Computed values

BaSi2As2 in P42mc was studied in DFT-r2SCAN, where its mass per unit volume equals 4.51 g/cm3 and its atomization energy per atom equals 4.07 eV atom⁻¹.
Within DFT-r2SCAN, Mg1 O4 Sc3 in Pm3̄m, No. 221 is found to have a mass per unit volume of 4.31 g/cm3, a formation energy with respect to competing phases of 245 meV atom⁻¹, an atomization energy per atom of 6.12 eV atom⁻¹ and a DOS at the Fermi level of 0.31 per eV per atom.